monoclinic CaAgScS3 in P2_1/m / hybrid DFT (HSE06) / calculated bandgap energy: 1.55 eV
monoclinic NaFeNbS3 in P2_1/m / hybrid DFT (HSE06) / calculated bandgap energy: 0.82 eV
Heusler ScCo2Sn / DFT (r2SCAN) / calculated bandgap energy: 0.00 eV
trigonal BiPdSbO6 in P312 / hybrid DFT (HSE06) / calculated bandgap energy: 1.91 eV
trigonal CaFeTeO6 in P-31c / hybrid DFT (HSE06) / calculated bandgap energy: 1.62 eV
monoclinic C6H2F4 (tetrafluorobenzene) in P2_1/c / r2SCAN+rVV10 / calculated bandgap energy: 4.05 eV
monoclinic C4H10SeSn in P2_1/c / hybrid DFT (HSE06) / calculated bandgap energy: 4.11 eV
SrCuOSe in P63mc / DFT (r2SCAN) / calculated bandgap energy: 0.00 eV